Calculated properties

With DFT-PBEsol, we obtain for AlVO2Se2 (Cmmm) a ΔHf of -1.4 eV/atom.

With DFT (r2SCAN), we obtain for Sc2YInO6 (R3) (+1% isotropic strain within the (0001) plane) an average volume per atom of 13 Å³/atom.

With GFN1-xTB (tight binding), we obtain for GaAl2PAs2 (Cm) (-1.5% isotropic strain within the (001) plane) an average volume per atom of 22 Å³/atom.

With DFT-PBE, we obtain for monoclinic ZrO2 (P21/c) a minimum pair distance r_min around Zr sites of 2.059 Å.

With DFT-PBEsol, we obtain for TiNb3C2N2 (R3m) (+1.5% uniaxial strain along [11-20]) an average volume per atom of 11 Å³/atom.

With DFT-PBE, we obtain for kieserite-type MgH2SeO5 (uniaxially strained by -1.5% along [010]) a calculated Eg (direct) of 3.431 eV.

With GFN1-xTB (tight binding), we obtain for karrooite (magnesium dititanate) (+2% isotropic strain within the (100) plane) a directional harmonic mean hole mass ⟨1/mh*⟩⁻¹ of 0.753 mₑ, an E(ε) − E(0) of 4.133 meV/atom and a mean in-plane stress (negative in compression) of 3.241 GPa.

With PET-OMat-S (machine-learned potential), we obtain for LaYAl2O6 (R32) (+2.4% biaxial strain parallel to (0001), zero out-of-plane strain) an E(ε) − E(0) of 17.63 meV/atom and a mean in-plane stress (negative in compression) of 10.36 GPa.

With DFT (r2SCAN), we obtain for CoZnO3 (R-3) a maximum site-projected spin moment of 0.649 Bohr magnetons.

Calculations on strontium manganite (C222_1) with PBE+U yield a ΔHf of -2.5 eV/atom.

With DFT-PBE, we obtain for Rh3Ge (Pm-3m) (on the lattice of Pd3Ge) an incompressibility of 153 GPa.

With DFT-PBEsol, we obtain for TaNbC2 (P-6m2) an average volume per atom of 11 Å³/atom.